Simulation summary

We ran DFT-PBE on the (0001) surface plane of low quartz (silicon(IV) oxide) (9.2 Å thick layer) and found that its surface formation energy is 2.22 J/m². In experiments on SiO2 (quartz, P3121), the mean surface energy is 0.78 J/m² (powder).

We ran DFT-r2SCAN on a neutral nitrogen vacancy defect in cubic tricopper nitride (32-atom host supercell, Cu-rich regime) and found that its defect formation energy is 2.40 eV.

We ran PET-MAD-S 1.6 (machine-learned potential) on ordered Zr0.2Ti0.8N (I4/mmm) and found that its B0 is 242 GPa.

When the (001) surface of diamond-cubic Ge (Fd-3m) (4.3 Å film, hydrogen-capped) is calculated with DFT-r2SCAN, the valence band maximum below the vacuum level is 5.62 eV.

When Ga4Ni3(001) surface (C2/m) (4.6 Å thick layer) is calculated with DFT-PBE, the D(E) averaged from about 0.2 eV below to about 0.2 eV above EF is 0.693 states/eV per atom.

We ran r²SCAN+rVV10 on tungsten-site manganese in Nb2W (P-3m1) (+1% (0001) biaxial strain ({111} of the parent cubic lattice), 1 out of 9 replaced) and found that its D(E) averaged from about 0.4 eV below to about 0.4 eV above EF is 0.815 states/eV per atom.

We ran DFT-PBEsol on Si substituting for Al (site 2 of 2) in NbNiAl2 (I-4m2) (1 in 18) and found that its ΔE_sub is -0.37 eV.

We ran DFT-PBEsol on CN2Ti2V(010) surface (Immm) (8.3 Å thick layer) and found that its surface formation energy is 1.54 J/m².

We ran DFT-PBEsol on monoclinic gallium sesquioxide(001) surface (16.9 Å thick layer) and found that its valence band maximum below the vacuum level is 6.82 eV.

When C3CdMg2N6 (C2/m) is calculated with DFT-PBEsol, the mh* (harmonic average over directions) is 1.022 m₀, the Voigt–Reuss–Hill shear modulus is 27.92 GPa, the VRH Young's modulus is 76.69 GPa, the highest Γ-point phonon frequency of the simulation cell is 2107 cm-1, the ΔE_mix vs. R-3m MgCN2 and R-3m CdCN2 is 4.308 meV/atom and the polycrystalline Poisson's ratio ν (Hill average) is 0.373.

We ran DFT-PBE on ordered AlP0.5As0.5(010) surface (Cm) (7.9 Å thick layer) and found that its valence band maximum below the vacuum level is 5.56 eV.

When ordered Mg0.5Cd0.5Al2S4 (F-43m) is calculated with DFT-r2SCAN, the density is 3.105 g/cm^3, the average nearest-neighbour interatomic distance is 2.429 Å, the unit-cell parameter a is 10.23 Å and the average nearest-neighbor distance around Al (CN = 6) is 2.431 Å.

We ran DFT-PBE on AlCdInO4(11-20) surface (R3m) (6.7 Å thick layer) and found that its electron affinity is 4.78 eV.

When CoFe5MnNi (P4/mmm) is calculated with DFT-PBE, the density is 8.093 g/cm^3, the unit-cell parameter a is 4.029 Å, the unit-cell parameter c is 5.711 Å, the average nearest-neighbor distance around Ni (CN = 12) is 2.598 Å and the average nearest-neighbor distance around Fe (CN = 12) is 2.595 Å.

When AsGaInN(11-20) surface (P3m1) (5.6 Å thick layer) is calculated with PET-MAD-S 1.6 (machine-learned potential), the surface formation energy is 0.15 J/m².

When ordered Hf0.5Zr0.5SiO4 (Pm) is calculated with DFT-PBE, the ΔEf is -2.93 eV/atom.

When a neutral aluminum vacancy defect (site 2 of 4) in ordered AlAs0.875Sb0.125 (C2) (32-atom supercell) is calculated with DFT-PBEsol, the average outward displacement of the defect's nearest neighbors is -0.354 Å and the largest atomic shift in the host crystal is 0.832 Å.

When the (001) surface of MgNb2O5 (Cmcm) (4.9 Å film) is calculated with DFT-PBE, the valence band maximum below the vacuum level is 5.21 eV.

We ran PBE+D3(BJ) on a nanosheet of Bi3SbTe6 (Cm) (1 monolayer) and found that its average nearest-neighbour interatomic distance is 3.056 Å, its thickness between the outermost atoms is 7.562 Å, its unit-cell parameter a is 4.318 Å and its b lattice parameter is 7.498 Å.

When a neutral indium vacancy defect (site 2 of 2) in a sheet of BiIn2SbTe6 (20-atom host supercell, chemical potentials taken from the elemental phases) is calculated with PBEsol+D3(BJ) (remark: doubtful: it includes the strain energy of another functional's geometry), the defect formation energy is 1.45 eV.

We ran SevenNet-l3i5 (machine-learned potential) on a nanosheet of ordered PbSe0.75S0.25 (remark: doubtful: the cell and its end members may not have kept one structure) and found that its mixing enthalpy ΔH_mix with respect to PbSe and PbS in the same 2D structure is 5.948 meV/atom.

When ZrTiSi2 (Pmn21) is calculated with DFT (LDA), the D(E) averaged from about 0.2 eV below to about 0.2 eV above EF is 0.292 states/eV per atom.

When a neutral niobium vacancy defect in CNNb2 (Imm2) (32-atom supercell) is calculated with DFT-PBE, the D(E) averaged from about 0.4 eV below to about 0.4 eV above EF is 0.465 states/eV per atom.

We ran PET-OMAD-S (machine-learned potential) on γ-copper monoiodide (F-43m) and found that its ΔEf is -0.25 eV/atom. As measured, CuI (F-43m) has a formation enthalpy of -67.8 kJ/mol, or -0.351 eV/atom (298.15 K).

When aluminum-site germanium in Al2LaO6Y (R32) (1-in-8 replacement) is calculated with DFT-PBEsol, the ΔE_sub is 6.50 eV.

When ordered GaAl0.75In0.25O3 (R3) is calculated with DFT-r2SCAN (remark: doubtful: it includes the strain energy of another functional's geometry), the ΔEf is -2.50 eV/atom.

When Al3BIn2N6 (P1) is calculated with PET-OMat-S (machine-learned potential), the Voigt–Reuss–Hill shear modulus is 109.5 GPa, the VRH Young's modulus is 273.8 GPa, the highest Γ-point phonon frequency of the simulation cell is 782.0 cm-1, the ΔE_mix vs. Cm AlInN2 and Cm AlBN2 is 40.49 meV/atom, the polycrystalline Poisson's ratio ν (Hill average) is 0.250 and the vL (polycrystal) is 8.072 km s⁻¹.

We ran DFT-PBEsol on the (10-10) surface of TiWGe (P-62m) (12.1 Å film) and found that its calculated VBM–CBM gap is 0.00 eV.

When C3GeSi3Sn(11-20) surface (R3m) (5.0 Å thick layer) is calculated with DFT-PBEsol, the D(E) averaged from about 0.2 eV below to about 0.2 eV above EF is 0.283 states/eV per atom.

We ran r²SCAN+rVV10 on a sheet of SnBiSbS4 (R3m) (1 layer) (remark: doubtful) and found that its electron affinity is 5.21 eV.

When a neutral H interstitial in WMoS2Te2 (P-6m2) (24-atom cell, from the pure elements) is calculated with rev-vdW-DF2, the defect formation energy is 0.20 eV.

We ran DFT-PBEsol on Ag2Cu3Mg3 (C222) and found that its average nearest-neighbor distance around Ag (CN = 12) is 2.785 Å.